{"formula": "Ti", "sg": "P63/mmc", "case": "self-supporting film (orientation (0001), thickness 1.39 nm), 6 atomic layers", "xc": "r²SCAN", "remark": "not checked against measurements; magnetic here, unlike the bulk, perhaps spuriously", "energy per atom relative to the bulk crystal at 0 K [eV atom⁻¹]": 0.308, "energy relative to bulk, normalised to the nominal surface area (T = 0 K) [J/m^2]": 1.98}